First-principles data

| Crystal | Case | Functional | Remark | Common logarithm of the equilibrium binding constant at 25 °C |
|---|---|---|---|---|
| anation of [Ru(H2O)6]³⁺ by NCS⁻ in aqueous medium to yield [Ru(NCS)(H2O)5]²⁺ and H2O | ligand, in any protonation state: thiocyanate | r2SCAN-D4/SMD//B3LYP-D4 with no outer waters | the same calculation in ωB97M-V/SMD missed its lab check; the method's mean absolute error on like measurements is 8.8 log units | 18.0 |
| formation of [Ru(C3H4N2)(H2O)5]²⁺ from [Ru(H2O)6]²⁺ and C3H4N2 in aqueous solution with release of H2O | ligand, in any protonation state: pyrazole | LC-ωPBE-D3(BJ)/SMD//B3LYP-D4 with no outer waters | the same calculation in ωB97M-V/SMD missed its lab check; the method's mean absolute error on like measurements is 8.8 log units | 9.7 |
| Cu(H2O)4+ + C2H4NO2- = Cu(C2H4NO2)(H2O) + 3 H2O (in aqueous solution) | ligand, in any protonation state: glycinate | PBE0-D3(BJ)/SMD//B3LYP-D4 with no outer waters | the same calculation in ωB97M-V/SMD missed its lab check; the method's mean absolute error on like measurements is 8.8 log units | 12.5 |
| aqueous equilibrium [Sn(H2O)6]⁴⁺ + Cl⁻ ⇌ [SnCl(H2O)5]³⁺ + H2O | - | ωB97M-V/SMD//B3LYP-D4 with 12 explicit outer waters plus a DLPNO-CCSD(T) correction found without them | the same calculation in ωB97M-V/SMD missed its lab check; the method's mean absolute error on like measurements is 2.3 log units | 7.0 |